Computed values

cubic PuAl<sub>3</sub> by hybrid DFT (HSE06) (remark: not the ground state) → density of states within about 0.2 eV of the Fermi level 0.931 states/eV per atom, spin polarisation near the Fermi level 59.87 %, elastic constant C44 61.82 GPa, largest spin moment on one atom 4.838 μB
Sc3S [Cmcm], +3% uniaxial strain along [010] by DFT (r2SCAN) → density of states within about 0.2 eV of the Fermi level 0.839 states/eV per atom, energy relative to the unstrained cell 4.845 meV/atom, uniaxial stress, positive in tension 2.889 GPa
CrGa [P21], on the lattice of CrSn by TM → density of states within about 0.2 eV of the Fermi level 0.502 states/eV per atom, largest spin moment on one atom 3.628 μB
NpIr2Si2 [P4/nmm] by MS-PBEl (remark: not the ground state) → density of states within about 0.2 eV of the Fermi level 1.010 states/eV per atom, spin polarisation near the Fermi level 54.67 %, largest spin moment on one atom 3.424 μB